1. SiSbTe3 (R-3): MACE-MPA-0+D3(BJ) (machine-learned potential) elastic constant C44 11.46 GPa, Poisson's ratio (Hill average) 0.254